With r²SCAN, we obtain for La$_4$YSe$_5$ (110) (I4/mmm) (8.9 Å thick film) a nearest-neighbor distance averaged over all atoms of 2.911 Å, a z$_{max}$ − z$_{min}$ of the slab's atomic positions of 6.445 Å and a shortest interatomic distance d$_{min}$ of 2.709 Å.